Simulation summary

r²SCAN with HSE06's shift predicts that amorphous (Zr0.9Ge0.05Hf0.05)O2 (remark: a learned potential made the glass) has a calculated Tauc bandgap Eg of 5.04 eV and an index of refraction (n) for 633 nm light of 2.181.

r²SCAN with HSE06's shift predicts that amorphous Te-Si-Sb (41 at.% Si and 15 at.% Sb, balance Te) (remark: a learned potential made the glass; this method failed a lab check: Tauc gap, between like materials) has a calculated Tauc bandgap Eg of 0.812 eV.